Calculated properties

Calculations on interstitial F in amorphous In-Ga-Zn oxide (In:Ga:Zn = 1:1:2) (charge -1, as a fluoride ion, with F bonded to Zn at 2.18 Å, Zn at 2.19 Å, In at 2.35 Å, Zn at 2.37 Å) with DFT (r2SCAN) (remark: a learned potential made the glass) yield a wavenumber of the highest harmonic normal mode of the defect in a frozen host of 297 cm^-1 and a Bader charge of that F of -0.81 e.